Computed values

Calculations on Ir2TaTiY [I-4m2] with r2SCAN yield a Ta–Ir nearest-neighbor distance of 2.55 angstrom, a Ti–Ir nearest-neighbor distance of 2.55 angstrom and an Y–Ir nearest-neighbor distance of 3.32 angstrom.
With r2SCAN, we obtain for CoLa3Ca [Pm-3m] a largest magnetic moment from the spin density integrated over an atomic sphere of 0.77 μB.
With r2SCAN, we obtain for Ti6C4P [Cmcm] a computed E_g of 0.00 eV.
With r2SCAN+rVV10, we obtain for HgKF [P4/nmm] an average Bader volume per K atom of 19.3 Å3, an average Bader volume per Hg atom of 33.3 Å3 and an average Bader volume per F atom of 16.5 Å3.